When Cu12Ga3Ge (P4/mmm) is calculated with DFT (r2SCAN), the volume is 12.2 Å³ per atom.
We ran r2SCAN+rVV10 on a (0001) slab of tetradymite-type Sb2Te2Se (R-3m, rhombohedral) and found that its ionization potential is 4.98 eV.